Calculated properties

orthorhombic As1 Ga1 Se3 in Cmc2₁, No. 36, (010) slab by r²SCAN+rVV10 => semilocal electron affinity χ = E_vac − EC 4.38 eV, ionization potential (semilocal DFT) 5.54 eV
orthorhombic Al1 C1 N1 Si1 in Pmc2₁, No. 26, (010) slab by r²SCAN+rVV10 (remark: about 0.8 eV more on a face of like energy) => ionization potential (semilocal DFT) 4.10 eV, semilocal electron affinity χ = E_vac − EC 1.86 eV
cubic S3 Se1 Zn4 in P4̄3m, No. 215 by r²SCAN+rVV10 => shear elastic modulus 34 GPa, tensile modulus 88 GPa
monoclinic Ag2 Cd1 Se2 Si1 Te2 in C2, No. 5 by r²SCAN+rVV10 => enthalpy of formation -0.29 eV/atom